Calculations on niobium volume diffusion in crystalline fcc rhodium with RPBE (remark: the same calculation in r2SCAN missed its lab check) yield an activation energy for migration of the Nb–vacancy pair on Rh sites of 1.83 eV. With r²SCAN-D4//ωB97X-D3(BJ), we obtain for the complex formed between WOF₄ and GeH₃ prior to the gas-phase abstraction yielding WOF₃ and GeH₃F (spin multiplicity 2) (remark: not checked against measurements; strong spin-orbit coupling is left out) an enthalpy relative to the separated reactants at 298 K of -22.1 kJ/mol. With binary-encounter-Bethe (BEB) theory on Hartree-Fock orbitals with an ωB97M-V threshold, we obtain for gaseous ZnMe(O2CH) (name: (formato)(methyl)zinc) (remark: this method missed its lab check) a total electron-impact ionization cross section at the peak of 9.76 Å². Calculations on the gas-phase reaction CoCp(CO)2 + Si(OCH3)(OSiH3)3 → Co(CH3O)(CO)2 + Si(OSiH3)3(cyclo[CHCHCHCHCH]) (second reactant: a molecular model of a methoxy group; surface modeled: silica) with ωB97M-V//ωB97X-D3(BJ) (remark: not checked against measurements; a lower saddle may exist) yield a H(TS) − H(separated reactants) at 298 K for triplet step 1 of 2 of 133.2 kJ/mol.